Within LDA, a substitutional Ru impurity at the Nb site (next to 2 Au and 12 Nb) in Au2Nb3 (I4/mmm) (substitution level 1/15) is found to have a DOS within ~0.4 eV of EF of 0.662 states/eV per atom.
Co3CuO8Pd4 (R-3m) was studied in SOGGA11, where its DOS within ~0.4 eV of EF equals 0.511 states/eV per atom, its spin polarization near the Fermi level equals -14.13 % and its maximum site-projected spin moment equals 0.686 Bohr magnetons.
A neutral Pd vacancy (9-fold site) in Pd3Se (P1) (32-atom simulation cell) was studied in mBEEF, where its DOS within ~0.4 eV of EF equals 0.479 states/eV per atom.
A substitutional In impurity at the Ga site in AlGa2Ir3 (P4/mmm) (substitution level 1/8) was studied in BEEF-vdW (remark: doubtful: the average over energy may be far from the value at the Fermi level itself, and can even change the other way), where its DOS within ~0.4 eV of EF equals 0.296 states/eV per atom.
Within TM, a substitutional Ni impurity at the Fe site in B3Fe2 (P63/mmc) (with 25% nickel) is found to have a DOS within ~0.4 eV of EF of 0.392 states/eV per atom.
Within PBEsol, neutral Sb on the Pd site in MgPdPt4Sb (P4/mmm) (28-atom simulation cell) is found to have a DOS within ~0.4 eV of EF of 0.332 states/eV per atom.
A substitutional N impurity at the O site (site 1 of 3) in IrLaO5 (C2/c) (with 5% nitrogen) was studied in HISS, where its DOS within ~0.4 eV of EF equals 0.002 states/eV per atom, its net spin magnetisation per cell equals 5 Bohr magnetons and its maximum site-projected spin moment equals 1.062 Bohr magnetons.
Within r²SCAN, a substitutional Mn impurity at the Cr site in Al2C2CrZr3 (P3m1) (substitution level 1/4) is found to have a DOS within ~0.4 eV of EF of 0.366 states/eV per atom, a spin polarization near the Fermi level of 8.18 %, a net spin magnetisation per cell of 8.009 Bohr magnetons and a maximum site-projected spin moment of 2.849 Bohr magnetons.